Calculated properties

Task: estimate the OFR2 result for neutral Bᵢ in MgAu₂Sn (space group No. 123) (32-atom supercell).
Answer: D(E) averaged from about 0.4 eV below to about 0.4 eV above E_F 0.324 states/eV per atom

Task: estimate the HISS result for InSb3STe5 (space group Cm).
Answer: calculated electronic band gap 0.71 eV

Q: What does r²SCAN give for KMo3Te3 (space group P63/m)?
A: The VRH shear modulus G is 18.62 GPa, the isotropic Young's modulus in the Voigt–Reuss–Hill (VRH) scheme is 46.39 GPa, the elastic modulus C11 is 34.15 GPa, the elastic modulus C12 is 14.62 GPa, the elastic modulus C13 is 13.76 GPa and the elastic modulus C33 is 180.1 GPa.

Q: What does DFT-LDA give for Hf4S (space group P2/c) (remark: doubtful: it includes the strain energy of another functional's geometry)?
A: The enthalpy of formation is -0.62 eV/atom.

Q: What does DFT-LDA give for Cr₃Si (space group No. 223)?
A: The D(E) averaged from about 0.4 eV below to about 0.4 eV above E_F is 0.698 states/eV per atom.

Q: What does GGA-PBEsol give for W substituting for Hf in HfFe4Al (space group F-43m) (1 in 4)?
A: The substitution energy E_sub is 1.39 eV.

Task: estimate the r²SCAN result for Br(I) in AgHgSI (space group No. 19) (1-in-8 replacement).
Answer: unit-cell parameter a 7.132 Å, unit-cell edge length b 7.764 Å, cell length c 8.594 Å, mean distance between the dopant and its 2 nearest neighbours 2.728 Å and ΔV/V (per-atom volumes) -1.022 %

Q: What does Stillinger-Weber (force field) give for Zn₂SeTe (space group No. 122)?
A: The V/N is 25.6 A^3/atom.

Task: estimate the r²SCAN result for Si(Mo) in MoAl₅ (space group No. 15) (1-in-6 replacement).
Answer: unit-cell parameter a 8.483 Å, unit-cell edge length b 4.895 Å, cell length c 9.263 Å, mean distance between the dopant and its 12 nearest neighbours 2.802 Å and ΔV/V (per-atom volumes) 0.688 %

Task: estimate the GAM result for Y₇AuO₁₂ (space group No. 15) (dopants far apart) (remark: doubtful).
Answer: calculated maximum gap around the Fermi energy 1.738 eV

Q: What does PBEsol+DMFT give for Ti2VMo2 (space group R-3m)?
A: The largest lasting magnetic moment of any d shell in the paramagnetic regime is 0.248 μB, the max. d-shell μ_inst is 1.909 μB and the quasi-particle mass in units of the bare band mass is 1.196.

Task: estimate the r²SCAN result for the (110) surface of Nb4WMo5 (space group P4/mmm) (9.0 Å film) (remark: doubtful).
Answer: D(E) averaged from about 0.2 eV below to about 0.2 eV above E_F 0.709 states/eV per atom

Q: What does MACE-MPA-0 (machine-learned potential) give for neutral Hg(Cs) in Cs₂SnHgBr₆ (space group No. 148) (30-atom cell, chemical potentials of the pure elements) (remark: doubtful)?
A: The formation enthalpy is 3.81 eV.

Q: What does HISS give for a (010)-oriented surface of BaAu₂SnS₄ (space group No. 23) (3.8 Å thick layer)?
A: The electron affinity is 3.51 eV.

Task: estimate the r2SCAN+SOC result for the (110) surface of Pt3CuAl2 (space group P4/mmm) (4.0 Å film) (remark: doubtful: it includes the strain energy of another functional's geometry).
Answer: E_surf 1.71 J/m2

Task: estimate the LAK result for a (010)-oriented surface of Sc₂BiSbO₈ (space group No. 65) (10.4 Å thick layer).
Answer: E_vac − E_VBM 7.62 eV

Task: estimate the MACE-MPA-0 (machine-learned potential) result for Co3IrIn8 (space group P422).
Answer: V/N 19.4 A^3/atom

Q: What does GGA-PBEsol give for a (11-20)-oriented surface of RbGeVCl₆ (space group No. 149) (6.5 Å thick layer)?
A: The average distance from each atom to its closest neighbor is 2.394 Å, the geometric slab thickness excluding atomic radii is 5.627 Å and the separation of the closest pair of atoms is 2.208 Å.

Task: estimate the HSE result for neutral P(Ga) (site 3 of 5) in Ga₅N₃P₂ (space group No. 160) (30-atom supercell).
Answer: D(E) averaged from about 0.4 eV below to about 0.4 eV above E_F 0.019 states/eV per atom

Task: estimate the MEAM (force field) result for a (010)-oriented surface of V₅Ni (space group No. 65) (6.0 Å thick layer).
Answer: E_surf 2.24 J/m2

Q: What does r2SCAN+SOC give for Ga(In) in YScInAl (space group No. 99) (1-in-8 replacement)?
A: The D(E) averaged from about 0.4 eV below to about 0.4 eV above E_F is 0.555 states/eV per atom.

Task: estimate the TASK result for a (110)-oriented surface of CrTi₂Te₄ (space group No. 12) (7.2 Å thick layer) (remark: doubtful).
Answer: work function 4.62 eV

Q: What does HSE give for Zr substituting for Sr in Sr2AlNbO6 (space group Fm-3m) (1 in 8) (remark: doubtful: the result may have an error that comes from the set-up or the analysis)?
A: The mean distance between the dopant and its 12 nearest neighbours is 2.673 Å.

Q: What does vdW-DF give for the (110) surface of Sr4CaO5 (space group I4/m) (5.6 Å film)?
A: The E_vac − E_VBM is 2.85 eV.